{"compound": "a-In-Zn-O (cation ratio In:Zn = 2:1)", "system": "In atom (with a share of the trapped electrons; neighbours O at 2.14, 2.23 and 2.45 Å; H at 1.97 Å; nearest metal In at 3.24 Å; 1.52 Å from the defect) at an O vacancy with one H 3.1 Å away (charge -1; as H on metal; the missing O was bonded to 3 In; the metals nearest to the vacant site are In at 1.5 Å, In at 2.1 Å, In at 2.4 Å, Zn at 2.4 Å and In at 3.6 Å)", "method": "r²SCAN", "remark": "such values missed their lab check, which had only other elements; a learned potential made the glass; it may ionize in a larger cell; metals trap two of the electrons, and in HSE06 such forms are almost never as stable as charge +1; includes a lasting rearrangement of the glass", "quadrupole coupling C_Q of ¹¹⁵In [MHz]": 183, "field-gradient asymmetry η": 0.49}
{"compound": "a-In-Ga-O (cation ratio In:Ga = 3:1)", "system": "In atom (neighbours O at 2.09, 2.18, 2.21, 2.34 and 2.43 Å; H at 1.74 Å; nearest metal Ga at 3.11 Å; 1.74 Å from the defect) at interstitial H (charge -1; as H on metal; nearest metals In at 1.7 Å, In at 2.1 Å, In at 2.9 Å, Ga at 3.0 Å and In at 3.6 Å)", "method": "r²SCAN", "remark": "such values missed their lab check, which had only other elements; a learned potential made the glass; usually not the lowest form at this charge; includes a lasting rearrangement of the glass", "quadrupole coupling C_Q of ¹¹⁵In [MHz]": -239, "field-gradient asymmetry η": 0.35}
{"compound": "amorphous InGaZnO_x (In/Ga/Zn molar ratio 3/1/1)", "system": "In atom (bonded to 6 O at 2.05 to 2.38 Å), pristine structure from quench run 8", "method": "r²SCAN", "remark": "such values missed their lab check, which had only other elements; a learned potential made the glass", "quadrupole coupling C_Q of ¹¹⁵In [MHz]": 183, "field-gradient asymmetry η": 0.50}
{"compound": "a-In-Ga-O (cation ratio In:Ga = 2:1)", "system": "In atom (bonded to 6 O; 2.76 Å from the defect) at interstitial H (charge +1; as a hydroxyl; nearest metals In at 2.5 Å, In at 2.5 Å, In at 2.8 Å, In at 3.0 Å and In at 3.1 Å)", "method": "r²SCAN", "remark": "such values missed their lab check, which had only other elements; a learned potential made the glass; the sign means little, as η is near 1", "quadrupole coupling C_Q of ¹¹⁵In [MHz]": 277, "field-gradient asymmetry η": 0.90}
{"compound": "a-In-Ga-O (cation ratio In:Ga = 1:2)", "system": "In atom (bonded to 6 O; 3.36 Å from the defect) at interstitial H (charge +1; as a hydroxyl; nearest metals Ga at 2.4 Å, Ga at 2.4 Å, Ga at 3.0 Å, Ga at 3.1 Å and In at 3.4 Å)", "method": "LAK on r2SCAN geometries", "remark": "such values missed their lab check, which had only other elements; a learned potential made the glass", "quadrupole coupling C_Q of ¹¹⁵In [MHz]": 192}
{"compound": "a-In-Zn-O (cation ratio In:Zn = 5:1)", "system": "In atom (bonded to 5 O; 3.36 Å from the defect) at interstitial H (charge -1; as a hydroxyl; nearest metals In at 2.6 Å, In at 3.0 Å, In at 3.0 Å, In at 3.3 Å and In at 3.3 Å)", "method": "r²SCAN", "remark": "such values missed their lab check, which had only other elements; a learned potential made the glass; the structure isn't a minimum in HSE06; it may ionize in a larger cell; metals trap two of the electrons, and in HSE06 such forms are almost never as stable as charge +1; includes a lasting rearrangement of the glass; the sign means little, as η is near 1", "quadrupole coupling C_Q of ¹¹⁵In [MHz]": 228, "field-gradient asymmetry η": 0.98}
{"compound": "amorphous In2O3", "system": "In atom (neighbours O at 2.13, 2.17, 2.19, 2.22 and 2.33 Å; H at 1.91 Å; nearest metal In at 3.25 Å; 1.91 Å from the defect) at an O vacancy holding one H (charge +1; as H on metal; the missing O was bonded to 4 In; nearest metals In at 2.1 Å, In at 2.1 Å, In at 2.4 Å, In at 2.5 Å and In at 3.5 Å)", "method": "r²SCAN", "remark": "such values missed their lab check, which had only other elements; a learned potential made the glass", "quadrupole coupling C_Q of ¹¹⁵In [MHz]": -153, "field-gradient asymmetry η": 0.79}
{"compound": "amorphous In-Ga-Zn oxide (In:Ga:Zn = 3:2:1)", "system": "In atom (bonded to 6 O at 2.15 to 2.29 Å), defect-free, quenched sample 7", "method": "r²SCAN", "remark": "such values missed their lab check, which had only other elements; a learned potential made the glass", "quadrupole coupling C_Q of ¹¹⁵In [MHz]": -70, "field-gradient asymmetry η": 0.68}
{"compound": "amorphous phase of InGaZnO₄ (270 K/ps quench)", "system": "In atom (with a share of the trapped electrons; neighbours O at 2.09, 2.16, 2.23 and 2.49 Å; nearest metal In at 2.75 Å; 3.03 Å from the defect) at interstitial H (charge -1; as a hydroxyl; nearest metals Zn at 2.3 Å, Zn at 2.4 Å, In at 3.0 Å, Ga at 3.0 Å and In at 3.0 Å)", "method": "LAK on r2SCAN geometries", "remark": "such values missed their lab check, which had only other elements; a learned potential made the glass; metals trap two of the electrons, and in HSE06 such forms are almost never as stable as charge +1", "quadrupole coupling C_Q of ¹¹⁵In [MHz]": -280, "field-gradient asymmetry η": 0.22}
{"compound": "amorphous InGaZnO_x (In/Ga/Zn molar ratio 10/1/1)", "system": "In atom (bonded to 6 O; to 5 O without the defect; 2.84 Å from the defect) at an O vacancy holding two H (charge +2; as one H on metal and a hydroxyl; the missing O was bonded to 2 In and 1 Ga; nearest metals Ga at 1.8 Å, In at 2.0 Å, In at 2.3 Å, In at 3.2 Å and In at 3.5 Å)", "method": "r²SCAN", "remark": "such values missed their lab check, which had only other elements; a learned potential made the glass", "quadrupole coupling C_Q of ¹¹⁵In [MHz]": -197, "field-gradient asymmetry η": 0.64}
{"compound": "a-In-Zn-O (cation ratio In:Zn = 1:5)", "system": "In atom (bonded to 5 O; 3.60 Å from the defect) at an O vacancy holding one H (charge +1; as H on metal; the missing O was bonded to 4 Zn; nearest metals Zn at 1.9 Å, Zn at 2.0 Å, Zn at 2.1 Å, Zn at 2.1 Å and Zn at 3.5 Å)", "method": "r²SCAN", "remark": "such values missed their lab check, which had only other elements; a learned potential made the glass", "quadrupole coupling C_Q of ¹¹⁵In [MHz]": -154, "field-gradient asymmetry η": 0.28}
{"compound": "amorphous InGaZnO_x (In/Ga/Zn molar ratio 5/1/6)", "system": "In atom (bonded to 5 O; 2.80 Å from the defect) at an O vacancy (charge 0; the missing O was bonded to 3 In and 1 Zn; nearest metals Zn at 1.6 Å, In at 2.1 Å, In at 2.3 Å, In at 2.8 Å and In at 2.9 Å)", "method": "r²SCAN", "remark": "such values missed their lab check, which had only other elements; a learned potential made the glass", "quadrupole coupling C_Q of ¹¹⁵In [MHz]": -201, "field-gradient asymmetry η": 0.52}
{"compound": "amorphous InGaZnO_x (In/Ga/Zn molar ratio 4/1/1)", "system": "In atom (bonded to 6 O; 3.29 Å from the defect) at an O vacancy with one H 4.1 Å away (charge -1; as H on metal; the missing O was bonded to 3 In and 1 Ga; the metals nearest to the vacant site are In at 1.6 Å, In at 1.7 Å, In at 2.5 Å, In at 3.3 Å and In at 3.4 Å)", "method": "HSE06 on r2SCAN geometries", "remark": "such values missed their lab check, which had only other elements; a learned potential made the glass; it may ionize in a larger cell; metals trap two of the electrons, and in HSE06 such forms are almost never as stable as charge +1", "quadrupole coupling C_Q of ¹¹⁵In [MHz]": -242}
{"compound": "a-In-Ga-O (cation ratio In:Ga = 1:1)", "system": "In atom (bonded to 6 O; to 7 O without the defect; 2.21 Å from the defect) at an O vacancy holding one H (charge -1; as H on metal; the missing O was bonded to 2 In and 2 Ga; nearest metals Ga at 1.9 Å, In at 2.1 Å, In at 2.2 Å, Ga at 2.3 Å and Ga at 3.6 Å)", "method": "LAK on r2SCAN geometries", "remark": "such values missed their lab check, which had only other elements; a learned potential made the glass; metals trap two of the electrons, and in HSE06 such forms are almost never as stable as charge +1", "quadrupole coupling C_Q of ¹¹⁵In [MHz]": -115}
{"compound": "amorphous InGaZnO_x (In/Ga/Zn molar ratio 2/3/1)", "system": "In atom (bonded to 5 O at 2.05 to 2.41 Å), pristine structure from quench run 4", "method": "HSE06 on r2SCAN geometries", "remark": "such values missed their lab check, which had only other elements; a learned potential made the glass; the sign means little, as η is near 1", "quadrupole coupling C_Q of ¹¹⁵In [MHz]": -275}
{"compound": "amorphous InGaZnO_x (In/Ga/Zn molar ratio 2/1/3)", "system": "In atom (bonded to 5 O at 2.03 to 2.57 Å), pristine structure from quench run 6", "method": "r²SCAN", "remark": "such values missed their lab check, which had only other elements; a learned potential made the glass", "quadrupole coupling C_Q of ¹¹⁵In [MHz]": -277, "field-gradient asymmetry η": 0.42}